Calculated properties

HfSnO4 (Pnc2) was studied in HSE06 hybrid DFT, where its theoretical band gap equals 4.9 eV.
Within HSE06 hybrid DFT, the HgSnS (0 1 0) surface (P21/m) (6.0 Å film) is found to have a theoretical band gap of 1.2 eV.
Within HISS, Hf6In2S (Fm-3m) is found to have a theoretical band gap of 0.2 eV.
MgPdAuZn5 (C2/m) was studied in HSE12s+SOC, where its theoretical band gap equals 0.0 eV.